IGZO (R3m, rhombohedral), K-for-In substitution
functional: DD-RSH-CAM
potassium displacement from the lattice site in the 0 charge state: 0.17 Å